Ca5Ga6O14 (space group Cmc21, No. 36); r2SCAN meta-GGA; shear modulus G 41 GPa; Young's modulus 109 GPa
La2SnO (space group I-42d, No. 122); HSE06 hybrid DFT; calculated minimum direct band gap 0.33 eV
K2AuHg (111) (space group P21/m, No. 11); r2SCAN meta-GGA; surface formation energy 0.26 J/m^2
MgCdSe2 (space group Pna21); r2SCAN meta-GGA; shear modulus G 16 GPa; Young's modulus 43 GPa
Ag2Ga2Te3S (space group C2); r²SCAN+rVV10; volumetric mass density 5.78 g/cm³; energy above the convex hull of competing phases 20 meV per atom; cohesive energy Ec 3.24 eV/atom
CsHgScTe3 (space group Cmcm); r2SCAN meta-GGA; ΔE for the lowest-energy site swap of two unlike atoms 0.90 eV
Y2Pt (space group Pnma, No. 62); r2SCAN meta-GGA; shear modulus G 25 GPa; Young's modulus 66 GPa
Ga3(NO2)4(NO3)16As (101) (space group I-4, No. 82); r²SCAN+rVV10 (remark: may be polar); surface formation energy 0.27 J/m^2
Sc2Co5GaB2 (space group P4/mbm, No. 127); r2SCAN meta-GGA; shear modulus G 117 GPa; Young's modulus 290 GPa
La16Ga16O47S (space group Imm2); HSE06 hybrid DFT; ΔEf -2.74 eV/atom
Na3InO3 (space group P21/c, No. 14); r²SCAN, Reuss's bound at 300 K; r2SCAN-calculated K_Reuss at 300 K 49.1 GPa
Cu7AsS6 (space group P213, No. 198); r²SCAN, averaged at 300 K, over all directions; average effective mass of holes 6.34 mₑ